Simulation summary

crystal, system, functional, remark, result
Si–H bond breaking in the silicon cluster model Si(SiH3)F2–H by the F⁻ anion and NH4⁺ cation in aqueous solution, "with 3 extra water molecules treated explicitly, 1 mol L⁻¹ preassembled etchant, via an associative pathway", ωB97M-V/C-PCM//B3LYP-D4, this method missed its lab check, "Gibbs energy change ΔG for forming the prereaction complex from the separated reactants at 25 °C 23.2 kJ/mol; Gibbs energy of the first transition state relative to the separated reactants (Si-F forms and Si-O forms, 25 °C) 56.5 kJ/mol; ΔG_IM relative to the sum of the isolated reactants (adduct intermediate, T = 25 °C) 13.7 kJ/mol; free-energy change at 25 °C on going from the separated reactants to the second transition state (in which Si–H breaks and 3 H transfers occur) 73.7 kJ/mol; Gibbs free energy of the product complex relative to the separated reactants at 25 °C -112.2 kJ/mol"
the reaction SiHCl3* → SiCl3* + H* on Si-terminated tetragonal MoSi2(112) precovered with 8.1 CO per nm², 1.24 nm² cell, harmonic transition-state theory on optB88-vdW//rev-vdW-DF2, "the same calculation in rev-vdW-DF2 missed its lab check on clean surfaces' barriers; the layer has a lower arrangement that the search missed; the surface itself rearranges; counts from the reactant's rearranged layer; the top may be too high, as its layer is in a higher form than the reactant's; may include a further rebuilding of the surface; any barrier to entering the layer is left out; only an estimate, as no saddle converged; may be too fast, as any rise to the separated fragments isn't counted", decadic logarithm of the reactive sticking coefficient at 300 °C in the absence of blocking by the layer -5.8